DFT results

VTiTaC3 in P3m1, neutral Ti vacancy, 24-atom cell, from the pure elements
functional: PBEsol
defect formation enthalpy ΔHf: 7.05 eV

rhombohedral Ir3Co(11-20) slab in R-3m, rhombohedral, 5.4-Å-thick slab
functional: HSE06
remark: doubtful
electron work function: 4.89 eV

orthorhombic aluminum(III) oxide (Al2O3) in Cmc21, orthorhombic, (100) surface, 19.4-Å-thick slab
functional: PBEsol
ionization energy: 8.61 eV

orthorhombic Ca2PF(100) slab in Pmmn, orthorhombic, 9.6-Å-thick slab
functional: r2SCAN
electron work function: 3.31 eV

FeSn2 in I4/mcm, Ir substituting for Fe, 1 in 8
functional: r2SCAN
remark: not the ground state
mean density of states in a window of roughly ±0.4 eV centred on EF: 0.455 states/eV per atom
spin polarization near the Fermi level: -16.23 %
total spin magnetic moment of the cell: 15.47 Bohr magnetons
largest single-site spin moment (m_max): 2.633 Bohr magnetons

orthorhombic strontium diiodide (SrI2) in Pbca, orthorhombic, (010) surface, 7.6-Å-thick slab
functional: HISS
calculated band gap Eg: 5.05 eV

KIrSe2 in R-3m, (11-20) surface, 9.7 Å film
functional: N12-SX
calculated band gap Eg: 1.04 eV

hexagonal Bi2Ge3O9 in P63/m, hexagonal
functional: HSE06
remark: doubtful: it includes the strain energy of another functional's geometry
ΔEf: -1.54 eV per atom

monoclinic cadmium pyrovanadate (Cd2V2O7) in C2/m, monoclinic
functional: r2SCAN
me*: 1.53 m_0

β-selenious anhydride
functional: LDA
calculated maximum bandgap in the neighbourhood of the Fermi energy: 3.626 eV
calculated HOMO-LUMO gap: 3.626 eV

VAu8 in I4/mmm, (110) surface, 18.5 Å film
functional: PBEsol
remark: not the ground state
electron work function: 5.04 eV

ScSbSeTe2 in P1, neutral Sc vacancy (site 3 of 3), 30-atom cell
functional: HSE06+D3(BJ)
calculated HOMO-LUMO gap: 0.000 eV

triclinic Y6BiP2Te3 in P-1, triclinic, neutral H_i defect, supercell of 36 atoms
functional: MGGAC
mean density of states in a window of roughly ±0.4 eV centred on EF: 0.293 states/eV per atom

L10 VRh, Co_V defect, 1 of 16 replaced
functional: r²SCAN+rVV10
remark: doubtful: the cells may be in different spin or electronic states, so their differences needn't come from the stated change
substitutional energy: 0.38 eV

orthorhombic V16ON in Cmmm, orthorhombic
functional: r2SCAN
mean interatomic distance between nitrogen and its 6 nearest neighbouring atoms: 1.989 angstrom

orthorhombic Nb3CoRu2Si3 in Amm2, orthorhombic
functional: MACE-MPA-0 (machine-learned potential)
atomic volume: 14.3 Å³/atom

KMnF4 in P21/c, neutral O interstitial, 24-atom cell
functional: HSE06
calculated maximum bandgap in the neighbourhood of the Fermi energy: 3.532 eV
calculated HOMO-LUMO gap: 3.532 eV
total spin magnetic moment of the cell: 16 Bohr magnetons
largest single-site spin moment (m_max): 3.786 Bohr magnetons

tetragonal Ca2PdIn(110) slab in P4/mmm, tetragonal, 5.0-Å-thick slab
functional: r²SCAN+SOC
calculated band gap Eg: 0.00 eV

tetragonal ZrIn3(100) slab in I4/mmm, tetragonal, 4.2-Å-thick slab
functional: LDA
electron work function: 4.19 eV

tetragonal Ti4Cu3PtAl8 in I4/mmm, tetragonal
functional: r2SCAN
ΔEf: -0.48 eV per atom

stannite copper zinc tin sulphide, Cr_Zn defect, 1 of 5 replaced
functional: r2SCAN
substitutional energy: 0.71 eV

TiAl3-type VPt3, Cr_V defect, 1 of 9 replaced
functional: r2SCAN
substitutional energy: 0.80 eV

rhombohedral Ba4Mg4Ag4AlGa3 in R3m, rhombohedral
functional: r2SCAN
atomic volume: 28.7 Å³/atom

tetragonal MnFeGa(110) slab in I4mm, tetragonal, 3.7-Å-thick slab
functional: r2SCAN
mean density of states in a window of roughly ±0.2 eV centred on EF: 0.587 states/eV per atom
spin polarization near the Fermi level: -19.79 %
largest single-site spin moment (m_max): 4.097 Bohr magnetons